Simulation summary

r2SCAN+rVV10 run on Si-rich a-SiN:H with 13 at.% H (Si52N56H16 model), reaction Si-N + HCl → Si-Cl + H-N of one molecule with one Si-N bond, at one 1.73 Å bond picked as typical, with the attacked Si bonded to 1 H, 2 N and 1 Si, and the leaving N to 3 Si at angles of 108° and 127° to the bond, in the product (remark: the glass is a bond-switching model; the attacked bond doesn't fully break) finished: Bader charge of the attacked Si = 2.30 e, Bader charge of the leaving N = -1.96 e, Bader charge of the molecule's Cl = -0.76 e, Bader charge of the transferred H = 0.40 e
r2SCAN+rVV10 run on hydrogenated a-SiC containing 42 atom % H (Si40C44H60 supercell), reaction Si-H + CH3OH → Si-OCH3 + H2 of one molecule with one Si-H bond, at one 1.49 Å bond picked as typical, with the attacked Si bonded to 1 H and 3 C, and the leaving H to 1 Si, before the molecule comes (remark: the glass is a bond-switching model) finished: Bader charge of the attacked Si = 2.76 e, Bader charge of the leaving H = -0.67 e